First-principles data

DFT-r2SCAN gives Co2NiGe3 (P212121) a heat of formation of 0.0 eV/atom.
DFT-r2SCAN gives a neutral silicon vacancy defect in Si<sub>33</sub>C<sub>31</sub> (P-43m) (Si-rich) a defect formation enthalpy ΔH<sub>f</sub> of 0.8 eV.
DFT-r2SCAN gives Ni8GaAl (R-3m) a cell volume per atom of 11 Å^3/atom.
DFT-r2SCAN predicts that Sr<sub>5</sub>NiCu<sub>4</sub> (Cmcm) has a cell volume per atom of 28 Å^3/atom.